formula; space group; case; method; workfunction [eV]
HfNb4N5(100) surface; I4/m; 3.5 Å film; DFT-HSE06; 3.42
NiB4(11-20) surface; R-3m; 8.7 Å film; DFT-r2SCAN; 5.31
RbCuFCl2(100) surface; I4/mcm; 3.6 Å film; HSE12s; 6.23
TaNbN2(10-10) surface; P-62m; 14.6 Å film; DFT-PBEsol; 4.31
Y2CuGa; P4/mmm; (110) surface, 4.9 Å film; DFT (LDA); 3.43
HfPdCuSi2(100) surface; I-4m2; 7.5 Å film; r2SCAN+D3(BJ)-ATM+SOC; 4.31
Y6Rh5Cu(010) surface; Cmmm; 7.2 Å film; DFT-r2SCAN; 3.55
FeCo2Ni2; R3m; (11-20) surface, 7.4 Å film; vdW-DF2; 4.71
Sr4Ag(001) surface; I4/m; 4.0 Å film; rev-vdW-DF2; 2.67
Au5Cu4(001) surface; I4/mmm; 3.6 Å film; DFT-r2SCAN; 4.78
ScPt3Ga3(10-11) surface; R-3; 11.0 Å film; HISS; 4.38
Cr4Al(110) surface; I4/m; 9.0 Å film; HSE03; 3.91